Sn$_2$CaBa$_2$ (C2/m)
functional: DFT (r2SCAN)
plasma energy ħω_p: 0.33 eV
root-mean-square Fermi velocity: 1.70 ×10⁵ m/s
ρ$_{0λ}$ product: 814 ×10⁻¹⁶ Ω m²
lowest Drude plasma frequency: 0.18 eV
maximum Drude plasma frequency: 0.40 eV
resistivity scaling figure of merit ρλ for the best axis: 543 ×10⁻¹⁶ Ω m²

MoNiIr2 (I4/mmm)
functional: DFT (r2SCAN)
plasma energy ħω_p: 5.39 eV
root-mean-square Fermi velocity: 4.15 ×10⁵ m/s
ρ$_{0λ}$ product: 7.96 ×10⁻¹⁶ Ω m²
lowest Drude plasma frequency: 5.37 eV
maximum Drude plasma frequency: 5.39 eV
resistivity scaling figure of merit ρλ for the best axis: 7.32 ×10⁻¹⁶ Ω m²